According to rSCAN, GaInSbAs (P3m1, trigonal) has an average DOS within approximately ±0.2 eV of the Fermi level of 0.085 states/eV per atom.
According to DFT (PBEsol), NiCoSe2 (P-3m1, trigonal) has an average DOS within approximately ±0.2 eV of the Fermi level of 0.849 states/eV per atom and an average band velocity magnitude at EF of 3.280 10⁵ m/s.
According to DFT (PBE), Pd3CoGe2Si2 (Pm, monoclinic) has an average DOS within approximately ±0.2 eV of the Fermi level of 0.299 states/eV per atom.
According to DFT-LDA, Sb (Im-3m, cubic) has an average DOS within approximately ±0.2 eV of the Fermi level of 0.606 states/eV per atom and an average band velocity magnitude at EF of 14.50 10⁵ m/s.
According to r2SCAN meta-GGA, NiPdGeSi (P4mm, tetragonal) has an average DOS within approximately ±0.2 eV of the Fermi level of 0.277 states/eV per atom.
At the DFT (PBEsol) level, Zn5Er (P6/mmm, hexagonal) (remark: doubtful) shows an average DOS within approximately ±0.2 eV of the Fermi level of 2.959 states/eV per atom.
According to optB88-vdW, In2PSb (R3m, rhombohedral) (external pressure of 6 GPa) (remark: doubtful) has an average DOS within approximately ±0.2 eV of the Fermi level of 0.049 states/eV per atom.
At the optB88-vdW level, Al2Pd3Ni3 (R3m, rhombohedral) (external pressure of 20 GPa) shows an average DOS within approximately ±0.2 eV of the Fermi level of 0.512 states/eV per atom.
At the revPBE level, TiNbC2 (P4/mmm) (at 4.5 GPa) shows an average DOS within approximately ±0.2 eV of the Fermi level of 0.322 states/eV per atom and an average band velocity magnitude at EF of 6.255 10⁵ m/s.
At the PW91 level, WNbIrPt (Pmm2) (on the lattice of WMoIrPt) shows an average DOS within approximately ±0.2 eV of the Fermi level of 0.675 states/eV per atom and an average band velocity magnitude at EF of 4.518 10⁵ m/s.
According to r2SCAN meta-GGA, WP (P-6m2, hexagonal) has an average DOS within approximately ±0.2 eV of the Fermi level of 0.351 states/eV per atom and an average band velocity magnitude at EF of 7.222 10⁵ m/s.
According to r2SCAN+rVV10, B2 LiMg (Pm-3m, cubic) has an average DOS within approximately ±0.2 eV of the Fermi level of 0.384 states/eV per atom and an average band velocity magnitude at EF of 9.628 10⁵ m/s.
According to DFT (PBEsol), Hg2AsF (R3m) has an average DOS within approximately ±0.2 eV of the Fermi level of 0.236 states/eV per atom.
According to DFT (PBE), FeCo (P-6m2, hexagonal) (ε_biax = -0.5% in the (0001) plane) has an average DOS within approximately ±0.2 eV of the Fermi level of 1.485 states/eV per atom, an average band velocity magnitude at EF of 2.306 10⁵ m/s, a spin polarisation near the Fermi level of -66.00 %, a highest spin magnetic moment among all atomic sites of 2.432 μ_B, an energy relative to the unstrained structure of 0.737 meV per atom and a mean in-plane stress σ∥ (positive = tensile) of -1.753 GPa. As measured, unstrained Fe0.5Co0.5 (alloy) has an ordered moment of 2.9 μB (for Fe, neutron diffraction).
At the DFT (PBEsol) level, RuPtIr2Si4 (Pm, monoclinic) shows an average DOS within approximately ±0.2 eV of the Fermi level of 0.256 states/eV per atom.
According to DFT (PBEsol), VBGe2 (R3m, rhombohedral) has an average DOS within approximately ±0.2 eV of the Fermi level of 0.426 states/eV per atom and an average band velocity magnitude at EF of 5.119 10⁵ m/s.
According to vdW-DF2, KTiOSe (Pmm2) (on the lattice of RbTiOSe) has an average DOS within approximately ±0.2 eV of the Fermi level of 0.409 states/eV per atom, an average band velocity magnitude at EF of 1.575 10⁵ m/s, a spin polarisation near the Fermi level of 91.62 % and a highest spin magnetic moment among all atomic sites of 0.943 μ_B.
At the optB88-vdW level, AgGaSSe (P3m1) (on the lattice of InGaSSe) shows an average DOS within approximately ±0.2 eV of the Fermi level of 0.395 states/eV per atom.
At the LAK level, Al4CoRhW2 (R-3m, rhombohedral) (external pressure of 12 GPa) shows an average DOS within approximately ±0.2 eV of the Fermi level of 0.542 states/eV per atom, a spin polarisation near the Fermi level of -70.68 % and a highest spin magnetic moment among all atomic sites of 1.835 μ_B.
At the r2SCAN meta-GGA level, IrNi2Cu2Al5 (Cm) (-2% biaxial strain in the (001) plane) shows an average DOS within approximately ±0.2 eV of the Fermi level of 0.346 states/eV per atom.
According to DFT (PBEsol), SnZnTi2 (Pmmm, orthorhombic) (external pressure of 6 GPa) has an average DOS within approximately ±0.2 eV of the Fermi level of 0.725 states/eV per atom and an average band velocity magnitude at EF of 3.337 10⁵ m/s.
At the DFT (PBEsol) level, SnGe (I212121, orthorhombic) (ε_biax = -2.4% in the (001) plane) shows an average DOS within approximately ±0.2 eV of the Fermi level of 0.057 states/eV per atom, an energy relative to the unstrained structure of 9.531 meV per atom and a mean in-plane stress σ∥ (positive = tensile) of -2.224 GPa.
According to DFT (PBE), Mo2TiHf (P2/m, monoclinic) (external pressure of 1.5 GPa) has an average DOS within approximately ±0.2 eV of the Fermi level of 1.108 states/eV per atom.
At the LDA (VWN) level, WTaS4 (Cm, monoclinic) shows an average DOS within approximately ±0.2 eV of the Fermi level of 0.424 states/eV per atom.
According to DFT (PBE), Tl2CrMnCl6 (P4/mmm) has an average DOS within approximately ±0.2 eV of the Fermi level of 0.092 states/eV per atom, a spin polarisation near the Fermi level of 96.62 % and a highest spin magnetic moment among all atomic sites of 4.339 μ_B.
According to vdW-DF-C09, AlCuCaSb2 (P3m1, trigonal) (ε_biax = +0.75% in the (0001) plane) has an average DOS within approximately ±0.2 eV of the Fermi level of 0.077 states/eV per atom, an energy relative to the unstrained structure of 1.038 meV per atom and a mean in-plane stress σ∥ (positive = tensile) of 0.866 GPa.
At the DFT (PBE) level, MnP-type NiSi (remark: doubtful: the k-mesh, or the interpolation on it, may be too coarse) shows an average DOS within approximately ±0.2 eV of the Fermi level of 0.268 states/eV per atom.
According to DFT (PBEsol), Ni4GeSi3 (R3, rhombohedral) (ε_biax = +0.5% in the (0001) plane) has an average DOS within approximately ±0.2 eV of the Fermi level of 0.338 states/eV per atom, an energy relative to the unstrained structure of 0.473 meV per atom and a mean in-plane stress σ∥ (positive = tensile) of 1.286 GPa.
According to DFT (PBE), Al6NiCoRu (Imm2, orthorhombic) has an average DOS within approximately ±0.2 eV of the Fermi level of 0.555 states/eV per atom.
According to r2SCAN meta-GGA, BiSbTe3 (R3m, rhombohedral) (external pressure of 2 GPa) (remark: doubtful: the k-mesh, or the interpolation on it, may be too coarse) has an average DOS within approximately ±0.2 eV of the Fermi level of 0.420 states/eV per atom.
At the DFT (PBEsol) level, Bi (P4/nmm, tetragonal) (external pressure of 1.5 GPa) shows an average DOS within approximately ±0.2 eV of the Fermi level of 0.544 states/eV per atom and an average band velocity magnitude at EF of 13.69 10⁵ m/s.
At the AM05 level, Heusler MnNi2Sb (Fm-3m, cubic) shows an average DOS within approximately ±0.2 eV of the Fermi level of 0.540 states/eV per atom, an average band velocity magnitude at EF of 4.555 10⁵ m/s, a spin polarisation near the Fermi level of -10.76 % and a highest spin magnetic moment among all atomic sites of 3.468 μ_B.